r2SCAN gives PtCo<sub>3</sub>GeSi<sub>3</sub> [Pm] a DOS(E<sub>F</sub>) of 0.281 states/eV per atom. PBE+D3(BJ) predicts that TiPtS2Se2 [P2/m] (on the lattice of SnPtS2Se2) has a DOS(E<sub>F</sub>) of 0.329 states/eV per atom. r2SCAN predicts that cubic CaRuO<sub>3</sub> [Pm-3m] has a DOS(E<sub>F</sub>) of 0.217 states/eV per atom, a spin polarization near the Fermi level of -68.55 %, a G<sub>Hill</sub> of 87.12 GPa, a modulus of elasticity (Hill average) of 227.3 GPa, a second-order elastic constant C<sub>11</sub> of 409.5 GPa and a second-order elastic constant C<sub>12</sub> of 85.91 GPa. PBE gives TiNbGe<sub>2</sub> [Amm2] (+1.5% biaxial strain in the (100) plane, other dimensions held) a DOS(E<sub>F</sub>) of 0.534 states/eV per atom, a Fermi velocity averaged over the Fermi surface of 4.948 10⁵ m/s, a strain energy E<sub>s</sub> of 6.289 meV/atom and a ⟨σ<sub>∥</sub>⟩ (tension positive) of 3.958 GPa. PBEsol gives cubic perovskite SrRuO<sub>3</sub> (at 5 GPa) a DOS(E<sub>F</sub>) of 0.649 states/eV per atom, a spin polarization near the Fermi level of 8.44 %, a largest local spin magnetic moment μ<sub>spin</sub> of 0.698 μ_B and a H − H(Cmcm) of -4.450 meV/atom. In experiments on SrRuO3 (perovskite, Pnma) at ambient pressure, the ordered moment is 1.4 μB (for Ru, neutron diffraction). PBE predicts that LaPtInSi<sub>2</sub> [Pmm2] (+2% uniaxial strain along [100], other dimensions held) has a DOS(E<sub>F</sub>) of 0.376 states/eV per atom, a strain energy E<sub>s</sub> of 3.200 meV/atom and a uniaxial stress (tension positive) of 2.503 GPa. r2SCAN predicts that CuZnInSb2 [Pmmm] (at 3 GPa) (remark: doubtful) has a DOS(E<sub>F</sub>) of 0.431 states/eV per atom. PBE predicts that Li<sub>2</sub>PdAl [F-43m] has a DOS(E<sub>F</sub>) of 0.378 states/eV per atom and a Fermi velocity averaged over the Fermi surface of 8.371 10⁵ m/s.